Simulation summary

1. platinum aluminum selenide (PtAlSe4) [P2/m]: r²SCAN+rVV10 ρλ figure of merit along the worst transport axis 290 ×10⁻¹⁶ Ω m²
2. lanthanum scandium antimonide (LaScSb2) [R-3m]: r²SCAN+rVV10 ρλ figure of merit along the worst transport axis 75.5 ×10⁻¹⁶ Ω m²
3. Mn-Co-Ga-Al compound Mn2Co4GaAl [P4/mmm]: r2SCAN ρλ figure of merit along the worst transport axis 19.5 ×10⁻¹⁶ Ω m², degree of spin polarization of the current 42 %
4. La-Ag-In compound LaAg3In2 [C2/m]: r2SCAN ρλ figure of merit along the worst transport axis 37.0 ×10⁻¹⁶ Ω m²